Calculated properties

formula	space group	system	method	remark	result
bixbyite In2O3	Ia-3	Tc on In's site, charge +3, spin 1/2, on the In site with 6 O at a mean 2.19 Å, about C2 symmetry, nucleus: O with 1 Tc at 1.78 Å and 1 In at 2.40 Å, 1.78 Å from the atom with the most spin, mean of 2 alike	r²SCAN on HSE06 geometries	-	atomic spin population (Voronoi partitioning) -0.008 electrons
HfO2	Pca21	Sr on Hf's site next to interstitial H, charge 0, spin 1/2, about C1 symmetry, nucleus: Sr with 7 O at 2.32 to 2.49 Å and 1 H at 2.41 Å, part of the defect, 2.32 Å from the atom with the most spin	HSE06	this charge is never the stable one; the electron may be partly the host's own	C<sub>Q</sub>(⁸⁷Sr) -71.6 MHz; EFG asymmetry parameter η 0.26; atomic spin population (Voronoi partitioning) 0.023 electrons; s-orbital spin population in the atom's PAW sphere 0.008 electrons; atomic p spin population ρ<sub>p</sub> (PAW sphere) 0.013 electrons; atomic d spin population ρ<sub>d</sub> (PAW sphere) 0.015 electrons
a free-standing (100) film of 6 cation layers cut from polar orthorhombic (Pca21) Hf0.5Zr0.5O2	-	polar axis c, Hf and Zr in alternate planes, with 1 × (O replaced by 2 F) on each face per 26 Å² cell	LDA on r²SCAN+rVV10 geometries	not checked against measurements; the bare film is only metastable	E<sub>sub</sub> per substitution of 2 F for one O on the pristine slab, using HF and producing H<sub>2</sub>O (negative when energetically favoured) -2.832 eV
InAs(111)B-2×2 free of foreign adsorbates	-	reaction H2(g) → H* + H* (dissociative adsorption) at two atoms of one trimer (bare As and bare As), 1.92 nm² cell	r²SCAN+rVV10	not checked against measurements	reactant adsorption energy (negative if bound) -0.02 eV; E<sub>rxn</sub> (product vs. separated reactants) 0.14 eV
MgZn7Se8	F-43m	Sn on Mg's site, an ordered alloy	DD-RSH-CAM	-	(2+/+) level relative to the valence band maximum 1.84 eV; (2+/+) level's depth below the conduction band minimum 1.36 eV; (+/0) level relative to the valence band maximum 2.10 eV; (+/0) level's depth below the conduction band minimum 1.11 eV
CO loss from cyclo[C(CHCO)CHCHCHCH]* on Rh(100) to give cyclo[C(CH)CHCHCHCH]* and CO*	-	-	harmonic transition-state theory on optB88-vdW//rev-vdW-DF2	the same calculation in rev-vdW-DF2 missed its lab check on barriers	log10 k<sub>f</sub>(200 °C) in s⁻¹ 7.9; log10 k<sub>f</sub>(300 °C) in s⁻¹ 8.9; log10 k<sub>f</sub>(400 °C) in s⁻¹ 9.6; log10 of the reverse rate coefficient in s⁻¹ per surface site at 300 °C, for unit coverages of the reacting species 3.0
dissociation of adsorbed AlHCl<sub>2</sub> into AlHCl* and Cl* on Al-terminated NiAl(100)	-	-	optB88-vdW//rev-vdW-DF2	the same calculation in rev-vdW-DF2 missed its lab check	activation energy from the adsorbed reactant 0.30 eV; apparent activation energy relative to the gas-phase reactant -2.34 eV
Mo(110) (clean)	-	band of the umbrella of CH3 bonded to C (mixed with the antisymmetric deformation of CH3 bonded to C; the lower in wavenumber of 2 such; 2 modes per cell) at the reacting site after the step ZnEt2 → ZnEt* + Et*, 1.1 nm² cell	PBEsol	not checked against measurements; the product may have lower forms	out-of-plane IR intensity per cell 6.1 km/mol